## Al4BSb5 (space group R3m)
optB86b-vdW results
remark: doubtful: it includes the strain energy of another functional's geometry
energy of formation: 0.06 eV/atom